Simulation summary

Crystal & Case & Functional & Remark & Result \\
\hline
gas-phase reaction CH3CCN(CH3)CH3 → CH3N(CH3)CCCH2 + H & - & ωB97M-V//PBE0-D3(BJ) & not checked against measurements & enthalpy change for the reaction at 298 K 363.1 kJ mol⁻¹ \\
gas-phase reaction SeCl2 + H2O → SeCl(OH) + HCl & - & ωB97M-V//PBE0-D3(BJ) & not checked against measurements & ΔH(298 K) of reaction 34.1 kJ mol⁻¹; Gibbs free energy change of the reaction at 298 K and 1 bar 34 kJ mol⁻¹; Gibbs free energy change of the reaction at 500 K and 1 bar 33 kJ mol⁻¹; Gibbs free energy change of the reaction at 700 K and 1 bar 32 kJ mol⁻¹ \\
the gas-phase reaction GeCl4 + H2S → GeCl3(SH) + HCl & - & PBE0-D3(BJ) & not checked against measurements & ΔH(298 K) of reaction 11.1 kJ mol⁻¹; reaction entropy at a temperature of 298 K and a pressure of 1 bar 16 J/(mol K) \\
gas-phase reaction SiH(NMe2)3 + HF → SiHF(NMe2)2 + HNMe2 & - & ωB97M-V//PBE0-D3(BJ) & not checked against measurements & ΔH(298 K) of reaction -88.8 kJ mol⁻¹; Gibbs free energy change of the reaction at 298 K and 1 bar -100 kJ mol⁻¹; Gibbs free energy change of the reaction at 500 K and 1 bar -108 kJ mol⁻¹; Gibbs free energy change of the reaction at 700 K and 1 bar -116 kJ mol⁻¹ \\
Rh(CH$_2$CHCH$_2$)(CO)$_2$ + HI → RhI(CO)$_2$ + CH$_3$CHCH$_2$ (gas-phase protonolysis) & - & r2SCAN-D4//ωB97X-D3(BJ) & the same calculation in ωB97M-V missed its lab check on transition metals' reaction enthalpies & molar reaction enthalpy Δ$_r$H at T = 298 K 2.2 kJ mol⁻¹ \\
the gas-phase reaction Nb(NtBu)H(NEt2)2 → Nb(NtBu)(NEt2) + HNEt2 & - & ωB97M-V//PBE0-D3(BJ) & not checked against measurements; a ground state's spin is unsure & ΔH(298 K) of reaction 310.0 kJ mol⁻¹; Gibbs free energy change of the reaction at 298 K and 1 bar 247 kJ mol⁻¹; Gibbs free energy change of the reaction at 500 K and 1 bar 203 kJ mol⁻¹; Gibbs free energy change of the reaction at 700 K and 1 bar 161 kJ mol⁻¹ \\
gas-phase reaction La(OtBu)3 + H2O → La(OH)(OtBu)2 + tBuOH & - & CCSD(T)//PBE0-D3(BJ) & not checked against measurements & ΔH(298 K) of reaction 14.0 kJ mol⁻¹ \\
gas-phase reaction Zr(NEtMe)4 → ZrH(NEtMe)3 + MeN=CHMe & - & r2SCAN-D4//PBE0-D3(BJ) & not checked against measurements & ΔH(298 K) of reaction 164.6 kJ mol⁻¹ \\
gas-phase reaction Zn(OtBu)2 + H2O → Zn(OH)(OtBu) + tBuOH & - & PBE0-D3(BJ) & not checked against measurements & ΔH(298 K) of reaction 1.3 kJ mol⁻¹; reaction entropy at a temperature of 298 K and a pressure of 1 bar 38 J/(mol K) \\
gas-phase reaction SnH3(SiMe3) → SnH2 + SiHMe3 & - & CCSD(T)//PBE0-D3(BJ) & not checked against measurements & ΔH(298 K) of reaction 92.6 kJ mol⁻¹ \\
the gas-phase addition MoO2Br2 + HI → MoO(OH)Br2I & - & CCSD(T)//ωB97X-D3(BJ) & not checked against measurements & molar reaction enthalpy Δ$_r$H at T = 298 K 13.8 kJ mol⁻¹ \\
gas-phase reaction between IrCl(CO)$_3$ and SiH$_2$ yielding the insertion product Ir(SiH$_2$Cl)(CO)$_3$ & - & ωB97M-V//ωB97X-D3(BJ) & this method missed its lab check on transition metals' reaction enthalpies & molar reaction enthalpy Δ$_r$H at T = 298 K -282.6 kJ mol⁻¹; reaction Gibbs free energy (T = 100 °C, p = 1 bar) -227.8 kJ mol⁻¹; reaction Gibbs free energy (T = 200 °C, p = 1 bar) -212.5 kJ mol⁻¹; reaction Gibbs free energy (T = 300 °C, p = 1 bar) -197.2 kJ mol⁻¹; reaction Gibbs free energy (T = 400 °C, p = 1 bar) -181.9 kJ mol⁻¹ \\
the gas-phase reaction cyclo[CH(CH2CH3)CH2CH2CH2CH2] → cyclo[C(CH2CH3)CH2CH2CH2CH] + H2 & - & ωB97M-V//PBE0-D3(BJ) & not checked against measurements & enthalpy change for the reaction at 298 K 107.7 kJ mol⁻¹ \\
gas-phase reaction Ru(Me-amd)2(CO)2 → Ru(Me-amd)(CH3)(CO)2 + CH3NCNCH3 & Me-amd: N,N'-dimethylacetamidinate & PBE0-D3(BJ) & not checked against measurements & enthalpy change for the reaction at 298 K 207.6 kJ mol⁻¹; entropy change on reaction at a temperature of 298 K and a pressure of 1 bar 209 J/(mol K) \\
HfI$_4$ + N$_2$H$_4$ → Hf(NH$_2$NH)I$_3$ + HI (gas-phase protonolysis) & - & CCSD(T)//ωB97X-D3(BJ) & the same calculation in ωB97M-V missed its lab check on transition metals' reaction enthalpies & molar reaction enthalpy Δ$_r$H at T = 298 K -1.3 kJ mol⁻¹ \\
homogeneous gas-phase ligand-transfer reaction [Ni(allyl)(Cp)] + SiH$_2$Cl$_2$ → [NiH(Cp)] + SiHCl$_2$CH$_2$CHCH$_2$ & - & PBE0-D3(BJ)//ωB97X-D3(BJ) & not checked against measurements & molar reaction enthalpy Δ$_r$H at T = 298 K 75.0 kJ mol⁻¹ \\
gas-phase reaction CH3CH2CH2CH3 → 2 C2H5 & - & PBE0-D3(BJ) & - & enthalpy change for the reaction at 298 K 353.1 kJ mol⁻¹; entropy change on reaction at a temperature of 298 K and a pressure of 1 bar 211 J/(mol K) \\
gas-phase reaction CH2C(NH2)NH2 → CHCNH2 + NH3 & - & r2SCAN-D4//PBE0-D3(BJ) & not checked against measurements & enthalpy change for the reaction at 298 K 177.2 kJ mol⁻¹ \\
RhCl₃ + AlI₃ → RhCl₂I + AlClI₂ (gas-phase ligand exchange) & - & r2SCAN-D4//ωB97X-D3(BJ) & not checked against measurements; a ground state's spin is unsure & molar reaction enthalpy Δ$_r$H at T = 298 K -90.4 kJ mol⁻¹ \\
the gas-phase reaction Al(N(CH3)2)Br2 → Al(CH3NCH2)Br2 + H & - & r2SCAN-D4//PBE0-D3(BJ) & not checked against measurements & enthalpy change for the reaction at 298 K 363.8 kJ mol⁻¹ \\
the gas-phase ligand exchange MoF6 + AlH3 → MoHF5 + AlH2F & - & ωB97M-V//ωB97X-D3(BJ) & not checked against measurements & molar reaction enthalpy Δ$_r$H at T = 298 K -76.1 kJ mol⁻¹; reaction Gibbs free energy (T = 100 °C, p = 1 bar) -89.5 kJ mol⁻¹; reaction Gibbs free energy (T = 200 °C, p = 1 bar) -93.0 kJ mol⁻¹; reaction Gibbs free energy (T = 300 °C, p = 1 bar) -96.3 kJ mol⁻¹; reaction Gibbs free energy (T = 400 °C, p = 1 bar) -99.6 kJ mol⁻¹ \\
gas-phase reaction La(iBu)3 → LaH(iBu)2 + Me2C=CH2 & - & ωB97M(2)//PBE0-D3(BJ) & not checked against measurements & ΔH(298 K) of reaction 109.6 kJ mol⁻¹ \\
gas-phase reaction Ru(EtCp)(dmpd) + Si(OH)4 → Ru(OSi(OH)3)(dmpd) + EtCpH & second reactant: a molecular model of a silanol, in a model with no Si-H; surface modeled: silica; EtCpH: 1-ethylcyclopentadiene, dmpd: 2,4-dimethylpentadienyl & PBE0-D3(BJ)//ωB97X-D3(BJ) & not checked against measurements; the new group bends back onto the metal, which a surface may not allow & molar reaction enthalpy Δ$_r$H at T = 298 K 191.9 kJ mol⁻¹ \\
gas-phase reaction CH3NHCHCH2 → CH2CHNH + CH3 & - & ωB97M-V//PBE0-D3(BJ) & - & enthalpy change for the reaction at 298 K 301.2 kJ mol⁻¹ \\